First-principles data

Within r2SCAN-D4//ωB97X-D3(BJ), the gas-phase dissociative ionization e⁻ + Ga(NH2)(NHtBu)2 → Ga(NH2)(NHtBu)⁺ + NHtBu + 2 e⁻ (remark: not checked against measurements) is found to have a thermochemical threshold energy at 0 K of 9.50 eV.
Within r2SCAN ΔSCF on r2SCAN+rVV10 geometries, a C atom (bonded to H and 2 O) of intact adsorbed HCOOH on bare Cu(100) (coverage 0.99 per nm²) is found to have a core-level C 1s binding energy (from the Fermi level, calibrated to one measured line) of 287.67 eV.
the F-transfer step from adsorbed SiHF3 to the Pt(111) surface, SiHF3* → SiHF2* + F* was studied in optB88-vdW//rev-vdW-DF2 (remark: the same calculation in rev-vdW-DF2 missed its lab check; it probably has a faster way to split; DFT didn't follow the whole path; the top lies below the separated reactants or products), where its activation barrier from the adsorbed reactant equals 1.12 eV and its energy of the transition state relative to the gas-phase reactant equals 0.82 eV.
Within DFT (r2SCAN), Re_i in amorphous Mo2C (starting positions at the largest voids, after relaxation, mean over sites) (remark: this method missed its lab check; a learned potential made the glass; other atoms move most in some hops; single hops understate the barrier to diffusion) is found to have a barrier of the easiest single hop of 2.09 eV and a solution energy at the easiest hop's saddle (against bulk Re) of 3.37 eV.